DFT-r2SCAN run on TiNi15Ge4 in P4/mmm finished: mean Bader charge (Ti) = 1.46 e, mean Bader charge (Ni) = -0.15 e, mean Bader charge (Ge) = 0.21 e
r2SCAN+rVV10 run on Cs4P3 in Cmcm finished: mean Bader charge (Cs) = 0.69 e, mean Bader charge (P) = -0.93 e
DFT-r2SCAN run on BaAl2Si2 in I4/mmm, tetragonal finished: mean Bader charge (Ba) = 1.24 e, mean Bader charge (Al) = 0.99 e, mean Bader charge (Si) = -1.61 e
r2SCAN+rVV10 run on LiAcPuTe3 in P21/m, monoclinic finished: mean Bader charge (Li) = 0.87 e, mean Bader charge (Ac) = 1.86 e, mean Bader charge (Pu) = 1.39 e, mean Bader charge (Te) = -1.37 e
DFT-r2SCAN run on CaMgPdAg in F-43m, cubic finished: mean Bader charge (Ca) = 1.34 e, mean Bader charge (Mg) = 1.47 e, mean Bader charge (Pd) = -1.63 e, mean Bader charge (Ag) = -1.18 e
r2SCAN+rVV10 run on La5P4F in I4 finished: mean Bader charge (La) = 1.63 e, mean Bader charge (P) = -1.81 e, mean Bader charge (F) = -0.88 e
r2SCAN+U run on KSrNpCl6 in P-31c, trigonal finished: mean Bader charge (K) = 0.89 e, mean Bader charge (Sr) = 1.64 e, mean Bader charge (Np) = 2.12 e, mean Bader charge (Cl) = -0.77 e
DFT-r2SCAN run on LuScO3 in Pnma, orthorhombic finished: mean Bader charge (Lu) = 2.19 e, mean Bader charge (Sc) = 2.08 e, mean Bader charge (O) = -1.42 e
DFT-r2SCAN run on Ir4ZnAl3 in R-3m finished: mean Bader charge (Ir) = -1.87 e, mean Bader charge (Zn) = 0.64 e, mean Bader charge (Al) = 2.28 e
r2SCAN+U run on Ca3Fe4Mo6O24 in P-1 finished: mean Bader charge (Ca) = 1.64 e, mean Bader charge (Fe) = 1.55 e, mean Bader charge (Mo) = 2.68 e, mean Bader charge (O) = -1.13 e
DFT-r2SCAN run on LiBaZr2F11 in I4/m finished: mean Bader charge (Li) = 0.92 e, mean Bader charge (Ba) = 1.79 e, mean Bader charge (Zr) = 2.90 e, mean Bader charge (F) = -0.77 e
DFT-r2SCAN run on Ta2AlC MAX phase in P63/mmc finished: mean Bader charge (Ta) = 1.03 e, mean Bader charge (Al) = -0.09 e, mean Bader charge (C) = -1.97 e
DFT-r2SCAN run on Ni6CuGa3 in P21/m finished: mean Bader charge (Ni) = -0.18 e, mean Bader charge (Cu) = -0.01 e, mean Bader charge (Ga) = 0.37 e
DFT-r2SCAN run on LiIn(CN2)2 in Pbcn, orthorhombic finished: mean Bader charge (Li) = 0.92 e, mean Bader charge (In) = 1.90 e, mean Bader charge (C) = 1.79 e, mean Bader charge (N) = -1.60 e
DFT-r2SCAN run on La2Pd4Ga5 in Fmmm finished: mean Bader charge (La) = 1.55 e, mean Bader charge (Pd) = -0.82 e, mean Bader charge (Ga) = 0.04 e
DFT-r2SCAN run on BaUO2(PO4)F in P21/c, monoclinic finished: mean Bader charge (Ba) = 1.73 e, mean Bader charge (U) = 3.14 e, mean Bader charge (P) = 3.87 e, mean Bader charge (O) = -1.33 e, mean Bader charge (F) = -0.77 e